Simulation summary

compound; space group; system; theory; result; observed
AlGa4In2Sb7; Imm2, #44; Se_Sb (next to 1 Ga and 3 In), 1 in 14; r2SCAN; "lattice parameter a 4.422 Å; length of lattice vector b 31.03 Å; cell length c 6.250 Å; average distance from the dopant site to its 4 nearest neighbors 2.724 Å; change in average atomic volume -0.051 %"; -
HfMoN; P3m1, #156; -; r2SCAN; "lattice parameter a 3.148 Å; cell length c 4.787 Å"; -
Al2CaPt; R3m, #160; -; r2SCAN; "lattice parameter a 4.317 Å; cell length c 15.94 Å"; -
C21Hf2Mo9W10; P31m, #157; close pair; r2SCAN; "lattice parameter a 5.086 Å; cell length c 19.85 Å; shortest Hf–Hf distance 2.895 Å"; -
I3SbZn3; Pm, #6; Ge_Sb, 1 in 4; r2SCAN; "lattice parameter a 7.235 Å; length of lattice vector b 4.240 Å; cell length c 7.650 Å; average distance from the dopant site to its 4 nearest neighbors 2.387 Å; change in average atomic volume -2.244 %"; -
GaLiSe4Zn2; I-42m, #121; Ti_Ga, 1 in 4; r2SCAN; "lattice parameter a 5.730 Å; cell length c 11.26 Å; average distance from the dopant site to its 4 nearest neighbors 2.474 Å; change in average atomic volume 0.854 %"; -
La2PdNiCu; P21/m; -; PBEsol; "lattice parameter a 7.214 Å; length of lattice vector b 4.134 Å; cell length c 7.562 Å; D_calc 8.076 g/cm3; mean nearest-neighbour (NN) spacing 2.706 Å; β angle of the conventional unit cell 112.6 degrees"; -
PbSe2; I4/mcm, #140; vanadium replacing lead, 25% V; r2SCAN; "lattice parameter a 6.311 Å; cell length c 7.556 Å; average distance from the dopant site to its 8 nearest neighbors 2.843 Å; change in average atomic volume -8.051 %"; -
Sr2Pd3; C2/c; Ba substituting for Sr, 1 in 12; r2SCAN; "lattice parameter a 5.598 Å; length of lattice vector b 10.13 Å; cell length c 8.317 Å; average distance from the dopant site to its 15 nearest neighbors 3.476 Å; change in average atomic volume 0.731 %"; -
Y2Sb; P4/nmm; -; r2SCAN; "lattice parameter a 4.482 Å; cell length c 8.451 Å; D_calc 5.859 g/cm3; mean nearest-neighbour (NN) spacing 3.136 Å; minimum atomic pair distance r_min 3.120 Å"; -
L12 Pt3Sn; Pm-3m; -; r2SCAN; lattice parameter a 4.025 Å; a = 4.01 Å (L1_2, 298 K)
Ta3Si2; P4/mbm; -; r2SCAN; "lattice parameter a 6.679 Å; cell length c 3.501 Å"; -